At the RPBE//rev-vdW-DF2 level, MoO(acac)(ad) → Mo(acac)(ad) + O(ad) on molybdenum (321) (acac: acetylacetonate) shows an activation barrier from the adsorbed reactant of 0.84 eV.
According to RPBE//rev-vdW-DF2, CH₃F* dissociation to CH₃* + F* on the (110) face of Al-terminated D0₂₃ (ZrAl3-type) ZrAl₃ has an activation barrier from the adsorbed reactant of 0.52 eV and an energy of the transition state relative to the gas-phase reactant of 0.56 eV.
According to r2SCAN+rVV10//rev-vdW-DF2, I loss from SiI₂* to give SiI* and I* on the Si-terminated (101̄2) facet of NbSi₂ already carrying 15.6 Si adatoms per nm² (slab cell with a surface area of 1.53 nm²) (remark: the same calculation in rev-vdW-DF2 missed its lab check on clean surfaces' barriers; the surface itself rearranges; the layer rearranges into a lower form than its reference; an adsorbed state may be short-lived; the layer has a lower arrangement that the search missed; the layer is metastable) has an activation barrier from the adsorbed reactant of 0.11 eV and a reverse activation barrier from the separately adsorbed products of 0.70 eV.
At the optB88-vdW//rev-vdW-DF2 level, breakdown of CCHCCC already adsorbed on Al/Ru-terminated RuAl(110) into CCHCC* and adsorbed C (remark: the same calculation in rev-vdW-DF2 missed its lab check) shows an activation barrier from the adsorbed reactant of 1.08 eV.
At the optB88-vdW//rev-vdW-DF2 level, the reaction Ru(C6H6)(chd)* → Ru(cyclo[CH2CHCHCHCHCH])(C6H6)* + H* on Ru(10-15) precovered with 5.9 CO per nm² (1.69 nm² cell, chd: 1,3-cyclohexadiene) (remark: the same calculation in rev-vdW-DF2 missed its lab check on clean surfaces' barriers; an adsorbate's ring lies on the surface, and has nearly left its metal) shows an activation barrier from the adsorbed reactant of 0.62 eV.
According to rev-vdW-DF2, splitting of adsorbed CN into adsorbed carbon and adsorbed N on Al-terminated Ni₂Al₃(101̄1) (remark: this method missed its lab check) has an activation barrier from the adsorbed reactant of 1.72 eV.
According to rev-vdW-DF2, the reaction Si2H6* → 2 SiH3* on Si-terminated IrSi(011) (axes b < a < c) precovered with 2.5 CH2CHCH2 per nm² (slab cell with a surface area of 1.57 nm²) (remark: this method missed its lab check on clean surfaces' barriers; it may split as it lands; the path may rise further; only an estimate, as no saddle converged) has an activation barrier from the adsorbed reactant of 0.24 eV.
According to rev-vdW-DF2, decomposition of adsorbed SiH₃SiH₂SiH₂ to adsorbed SiH₃SiH₂ and adsorbed SiH₂ on Si/Ti-terminated Ti₅Si₃(0001) (remark: this method missed its lab check; the program warned about an electronic state; an adsorbate has partly split; only an estimate, as no saddle converged) has an activation barrier from the adsorbed reactant of 0.78 eV.